First-principles data

## the reaction TiI4* + AlCl3* → AlCl3I* + TiI3* on Al-terminated γ-TiAl(110)
harmonic transition-state theory on RPBE//rev-vdW-DF2 results
remark: may include the slab's own magnetism; DFT didn't follow the whole path
common logarithm of the rate constant of the back reaction in s⁻¹ per site, at 300 °C and unit coverages: 3.7

## F on O's site in amorphous In2O3, mean over sites
HSE06 (relaxed in HSE06) results
remark: a learned potential made the glass; not checked against measurements; the sites that gave a value needn't be typical
energy of reaction of ½F2 with the oxygen vacancy of charge +2 to give a filled site of charge +1 (Fermi level at the bottom of the conduction band, negative if energetically favourable): -3.92 eV

## aqueous half-reaction [RuO2F2(H2O)] + H2O + 2 H⁺ + 2 e⁻ ⇌ [RuF2(OH)2(H2O)2]
ωB97M-V/C-PCM//B3LYP-D4 with no outer waters results
remark: the same calculation in ωB97M-V/SMD missed its lab check
E° vs SHE: 1.49 V

## hexagonal GaN, O_{i}, net charge: +1, unpaired electrons: 1
r2SCAN meta-GGA results
nearest-neighbor O–N distance: 1.36 Å
radial force constant of the shortest O–N pair: 33.6 eV/Å²
O-Ga bond length (2 nearest Ga atoms): 1.94 Å
k_stretch(O–Ga) for the 2 nearest Ga atoms: 6.5 eV/Å²

## the gas-phase reaction AlH2(Me-amd) → AlH2(CH3NC(CH3)NCH2) + H, Me-amd: N,N'-dimethylacetamidinate
PBE0-D3(BJ) results
remark: not checked against measurements
molar reaction enthalpy at 298 K: 349.8 kJ/mol
reaction entropy at 298 K and 1 bar: 105 J/(mol K)

## anatase TiO2 with 3 Si for Ti in 8 formula units, one quasi-random cell, stress-free, space group P2
DFT-LDA results
remark: not checked against measurements
calculated Eg: 1.99 eV

## CH3C(O)2CHC(C)O adsorbate on Ru(10-11)
RPBE//rev-vdW-DF2 results
remark: the same calculation in rev-vdW-DF2 missed its lab check
formation energy taking CH4(g), H2O(g) and H2(g) as reference states: 7.29 eV

## dissociative electron ionisation of an isolated GeCl(OH)2 molecule giving neutral Ge(OH)2, Cl⁺ and 2 outgoing electrons
ωB97M-V//ωB97X-D3(BJ) results
remark: not checked against measurements
thermodynamic threshold (T = 0 K): 14.78 eV

## Ta cluster with 5 atoms on Al(111), most stable flat-lying geometry
r2SCAN+rVV10 results
minimum intra-cluster Ta-Ta bond length: 2.53 Å
shortest adsorbate–Al(surface) distance: 2.61 Å
net spin magnetisation of the cluster by Hirshfeld partitioning: 1.9 μB
energy to detach the cluster from the support with its shape held frozen (positive if bound): 14.01 eV

## fcc Ni, Ag_{Ni}
RPBE results
remark: this method missed its lab check
relaxation volume: 7.2 Å^3
slope of the defect formation energy versus biaxial strain in the (111) plane (tensile positive): -115 meV/%
formation energy change per unit tensile strain under [100] uniaxial stress: -23 meV/%

## bare C54-TiSi2(001), reaction [C2H3O2]* + Hf(NMe2)4 → NMe2* + [C2H3O2]Hf(NMe2)3* (Hf(NMe2)4 = tetrakis(dimethylamido)hafnium) at a full inhibitor layer of acetic acid (bound by AcOH → C2H3O2* + H*; 3.2 per nm²), less one molecule per cell,, 1.57 nm² cell, gas at 10 Pa
transition-state theory on r2SCAN+rVV10 results
remark: not checked against measurements; an unconfirmed saddle; the product can fall back, so it assumes a further step that takes 1 s; the slab has a lower form; with estimated vibrations
log10(r_net / s⁻¹) per site at 150 °C, competing reactions neglected: -5.2
log10(r_net / s⁻¹) per site at 250 °C, competing reactions neglected: -7.5
log10(r_net / s⁻¹) per site at 350 °C, competing reactions neglected: -9.3

## porous organosilicate glass (SiCOH) with a CH3:Si ratio of 2:3 (Si27C18O45H54 model), one CH4 molecule
r2SCAN+rVV10 results
remark: not checked against measurements; the glass is a bond-switching model; in some cells a lower path may be missing, or the top is approximate, as no saddle converged, or one of the path's saddles is unconfirmed, so the barrier may be too low, or the gas only turns or shifts at the saddle, or what the saddle joins is unconfirmed
median permeation activation energy EP (5 cells, maximum along the most favorable pathway through the glass, measured from the free gas): -0.14 eV
gas permeation activation barrier with zero-point vibrational energy (free gas to the highest point on the easiest path through the amorphous matrix, median for 5 cells): -0.10 eV
diffusion energy barrier ΔE_diff (top of the easiest pathway through the glass, with the lowest-energy site as zero), median value for 5 cells: 0.11 eV
diffusion barrier height ΔE‡ + ΔZPE (highest point of the easiest path through the glass minus the lowest site, median of 5 cells): 0.12 eV